DFT results

Calculations on defect chalcopyrite HgGa2Se4 (T/K = 300) with r²SCAN+rVV10 yield a median free path (heat carriers) of 94 nm, a median speed (heat carriers) of 1.7 km/s and a median lifetime (heat carriers) of 42 ps.
With r2SCAN, we obtain for α-Tb2S3 (T/K = 600) a median free path (heat carriers) of 12 nm, a median speed (heat carriers) of 2.4 km/s and a median lifetime (heat carriers) of 5.0 ps.
Calculations on alpha-MgCl2 in No. 166 (T/K = 300) with r²SCAN+rVV10 yield a median free path (heat carriers) of 16 nm, a median speed (heat carriers) of 3.2 km/s and a median lifetime (heat carriers) of 4.3 ps.
With r2SCAN, we obtain for Ca2N2F in No. 15 (T/K = 600) a median free path (heat carriers) of 11 nm, a median speed (heat carriers) of 3.3 km/s and a median lifetime (heat carriers) of 3.1 ps.
Calculations on LaMg2TaN4 in No. 31 (T/K = 600) with r2SCAN yield a median free path (heat carriers) of 44 nm, a median speed (heat carriers) of 2.7 km/s and a median lifetime (heat carriers) of 13 ps.
With r2SCAN, we obtain for τ-MnAl (T/K = 300) a median free path (heat carriers) of 22 nm, a median speed (heat carriers) of 3.3 km/s and a median lifetime (heat carriers) of 6.9 ps.
With r2SCAN, we obtain for MgZnSi2As4 in No. 82 (T/K = 300) a median free path (heat carriers) of 220 nm, a median speed (heat carriers) of 2.8 km/s and a median lifetime (heat carriers) of 73 ps.
With r2SCAN, we obtain for ZrS2 in No. 227 (T/K = 600) a median free path (heat carriers) of 24 nm, a median speed (heat carriers) of 2.7 km/s and a median lifetime (heat carriers) of 8.2 ps.
With r2SCAN, we obtain for Zn2InSbO6 in No. 146 (T/K = 600) a median free path (heat carriers) of 17 nm, a median speed (heat carriers) of 3.0 km/s and a median lifetime (heat carriers) of 4.9 ps.
Calculations on Ba2P2TeO9 in No. 2 (T/K = 300) with r2SCAN yield a median free path (heat carriers) of 22 nm, a median speed (heat carriers) of 2.4 km/s and a median lifetime (heat carriers) of 7.2 ps.
With r²SCAN+rVV10, we obtain for BaGdAgS3 in No. 63 (T/K = 600) a median free path (heat carriers) of 8.7 nm, a median speed (heat carriers) of 1.9 km/s and a median lifetime (heat carriers) of 4.9 ps.
With r2SCAN, we obtain for johachidolite (CaAlB3O7) (T/K = 600) a median free path (heat carriers) of 4.0 nm, a median speed (heat carriers) of 4.5 km/s and a median lifetime (heat carriers) of 1.1 ps.
With r2SCAN, we obtain for MgTiTeO6 in P-31c (at 600 K) a median free path (heat carriers) of 14 nm, a median speed (heat carriers) of 3.5 km/s and a median lifetime (heat carriers) of 3.8 ps.
Calculations on post-perovskite CaPtO3 (T/K = 300) with r2SCAN yield a median free path (heat carriers) of 49 nm, a median speed (heat carriers) of 3.2 km/s and a median lifetime (heat carriers) of 14 ps.
With r2SCAN, we obtain for MgAlO(PO4) in P21/c (at 600 K) a median free path (heat carriers) of 31 nm, a median speed (heat carriers) of 3.8 km/s and a median lifetime (heat carriers) of 6.8 ps.
With r2SCAN, we obtain for PtCu3 in No. 221 (T/K = 300) a median free path (heat carriers) of 14 nm, a median speed (heat carriers) of 2.3 km/s and a median lifetime (heat carriers) of 5.3 ps.
With r2SCAN, we obtain for Cu2CdSiTeS3 in Cm (at 300 K) a median free path (heat carriers) of 150 nm, a median speed (heat carriers) of 2.3 km/s and a median lifetime (heat carriers) of 48 ps.
Calculations on Ba3MgRh2O9 in No. 194 (T/K = 600) with r2SCAN yield a median free path (heat carriers) of 14 nm, a median speed (heat carriers) of 2.6 km/s and a median lifetime (heat carriers) of 4.9 ps.
Calculations on LiBa2B5O10 in No. 11 (T/K = 300) with r2SCAN yield a median free path (heat carriers) of 14 nm, a median speed (heat carriers) of 2.2 km/s and a median lifetime (heat carriers) of 5.7 ps.
With r2SCAN, we obtain for CuMg2AlSe4 in No. 121 (T/K = 300) a median free path (heat carriers) of 100 nm, a median speed (heat carriers) of 2.2 km/s and a median lifetime (heat carriers) of 41 ps.
With r²SCAN+rVV10, we obtain for CuAu-ordered Ga2SbAs in No. 115 (T/K = 600) a median free path (heat carriers) of 92 nm, a median speed (heat carriers) of 2.4 km/s and a median lifetime (heat carriers) of 39 ps.
With r²SCAN+rVV10, we obtain for SrCaCdP2 in No. 36 (T/K = 300) a median free path (heat carriers) of 50 nm, a median speed (heat carriers) of 2.6 km/s and a median lifetime (heat carriers) of 15 ps.
With r2SCAN, we obtain for DyVO4 in No. 141 (T/K = 600) a median free path (heat carriers) of 16 nm, a median speed (heat carriers) of 3.0 km/s and a median lifetime (heat carriers) of 5.0 ps.
With r2SCAN, we obtain for calcite-type InBO3 (T/K = 300) a median free path (heat carriers) of 54 nm, a median speed (heat carriers) of 3.3 km/s and a median lifetime (heat carriers) of 13 ps.